Computed values

r2SCAN gives cubic Pd3Ga7 (space group Im-3m, No. 229) a D(E) averaged from about 0.4 eV below to about 0.4 eV above EF of 0.220 states/eV per atom.
PBEsol gives anatase-type SnO2 (space group I41/amd, No. 141) (-1.2% equibiaxial strain in (001)) an energy relative to the unstrained structure of 3.158 meV/atom and a ⟨σ∥⟩ (tension positive) of -2.870 GPa.